Computed values

compound	case	method	remark	result
unsupported (110) nanosheet comprising 8 cationic layers of m-Hf₀.₅Zr₀.₅O₂ (P21/c)	Hf and Zr ordered on alternate planes, bare 1×2 slab	r²SCAN+rVV10	this method missed its lab check	percent change in the distance between cation planes 7 and 8 with respect to the bulk (counting from the side with the higher vacuum level) -16.2 %
free-standing (001) slab of polar orthorhombic (Pca21) HfO₂ with 8 cation layers	polar along c, each face carrying 2 H₂O per 26 Å² cell, with 1 H⁺ fewer on the positive face and 1 more on the negative face	r²SCAN+rVV10	not checked against measurements	percent change in the distance between cation planes 7 and 8 with respect to the bulk (counting from the positively polarized surface) -0.6 %
a free-standing (011) film of 8 cation layers cut from polar orthorhombic (Pca21) ZrO2	polar axis c, in-plane lattice relaxed, with areas as cut, with 1 × (OH⁻ added on the positive face and H⁺ added on the negative face) per 38 Å² cell	r²SCAN+rVV10	not checked against measurements	percent change in the distance between cation planes 7 and 8 with respect to the bulk (counting from the positively polarized surface) -8.7 %